First-principles data

HSE06 run on non-crystalline Ge11.5As12Se76.5 (remark: a learned potential made the glass) finished: theoretical Eg excluding tail states = 2.36 eV
HSE06 run on non-crystalline As16Se84 (remark: a learned potential made the glass) finished: theoretical Eg excluding tail states = 2.10 eV
HSE06 run on non-crystalline Ge32Sb10Te58 (remark: a learned potential made the glass) finished: theoretical Eg excluding tail states = 1.11 eV
HSE06 run on non-crystalline Ga15Ge24Se52.5S8.5 (remark: a learned potential made the glass) finished: theoretical Eg excluding tail states = 2.20 eV
HSE06 run on non-crystalline As47Se53 (remark: a learned potential made the glass) finished: theoretical Eg excluding tail states = 2.10 eV
HSE06 run on non-crystalline Ge18Te82 (remark: a learned potential made the glass) finished: theoretical Eg excluding tail states = 1.23 eV
HSE06 run on amorphous Ge16.5Se70.1S13.4 (remark: a learned potential made the glass) finished: theoretical Eg excluding tail states = 2.47 eV
HSE06 run on non-crystalline Ge40Se42S18 (remark: a learned potential made the glass) finished: theoretical Eg excluding tail states = 2.25 eV
HSE06 run on non-crystalline Ge25As24Te13.3Se37.7 (remark: a learned potential made the glass) finished: theoretical Eg excluding tail states = 1.80 eV
HSE06 run on amorphous Sb22Ge15Se63 (remark: a learned potential made the glass) finished: theoretical Eg excluding tail states = 2.22 eV
HSE06 run on non-crystalline As19Sb23Te23.8Se34.2 (remark: a learned potential made the glass) finished: theoretical Eg excluding tail states = 1.60 eV
HSE06 run on amorphous As40Te60 (remark: a learned potential made the glass) finished: theoretical Eg excluding tail states = 1.29 eV
HSE06 run on non-crystalline Ge33.5Se66.5 (remark: a learned potential made the glass) finished: theoretical Eg excluding tail states = 2.17 eV
r2SCAN+D3 run on non-crystalline Ga13Ge18Te16.6Se52.4 (remark: a learned potential made the glass) finished: theoretical Eg excluding tail states = 1.46 eV
HSE06 run on non-crystalline Sb23Te40Se37 (remark: a learned potential made the glass) finished: theoretical Eg excluding tail states = 1.19 eV
HSE06 run on non-crystalline Ge21S79 (remark: a learned potential made the glass) finished: theoretical Eg excluding tail states = 3.20 eV
HSE06 run on non-crystalline Ge18As27Te8.2Se46.8 (remark: a learned potential made the glass) finished: theoretical Eg excluding tail states = 2.07 eV
HSE06 run on non-crystalline Ge20As30Te50 (at.%) (remark: a learned potential made the glass) finished: theoretical Eg excluding tail states = 1.41 eV
HSE06 run on non-crystalline Ge18As13Se69 (remark: a learned potential made the glass) finished: theoretical Eg excluding tail states = 2.35 eV
HSE06 run on non-crystalline Ga13Ge18Te55.2Se13.8 (remark: a learned potential made the glass) finished: theoretical Eg excluding tail states = 1.41 eV
HSE06 run on non-crystalline As18Te67.2Se14.8 (remark: a learned potential made the glass) finished: theoretical Eg excluding tail states = 1.27 eV
HSE06 run on non-crystalline Ge32As20Se48 (remark: a learned potential made the glass) finished: theoretical Eg excluding tail states = 1.83 eV
HSE06 run on non-crystalline Ge5Si20Se75 (remark: a learned potential made the glass) finished: theoretical Eg excluding tail states = 2.58 eV
r2SCAN+D3 run on amorphous Ge37Te56.7Se6.3 (remark: a learned potential made the glass) finished: theoretical Eg excluding tail states = 1.01 eV
r2SCAN+D3 run on amorphous As30Ge18Si10Te34.4Se7.6 (remark: a learned potential made the glass) finished: theoretical Eg excluding tail states = 1.23 eV
HSE06 run on amorphous Sb15Ge12Se73 (remark: a learned potential made the glass) finished: theoretical Eg excluding tail states = 2.02 eV
HSE06 run on non-crystalline Ge34Se66 (remark: a learned potential made the glass) finished: theoretical Eg excluding tail states = 2.33 eV
HSE06 run on non-crystalline Ga6As24Te70 (remark: a learned potential made the glass) finished: theoretical Eg excluding tail states = 1.26 eV
HSE06 run on non-crystalline Ge14Sb19Te28.1Se38.9 (remark: a learned potential made the glass) finished: theoretical Eg excluding tail states = 1.72 eV
HSE06 run on non-crystalline Ge40Si6Sb14Te30.8Se9.2 (remark: a learned potential made the glass) finished: theoretical Eg excluding tail states = 1.31 eV
HSE06 run on non-crystalline Ga11Ge8Sb13Se68 (remark: a learned potential made the glass) finished: theoretical Eg excluding tail states = 1.98 eV
r2SCAN+D3 run on non-crystalline Si12Sb11Se77 (remark: a learned potential made the glass) finished: theoretical Eg excluding tail states = 1.57 eV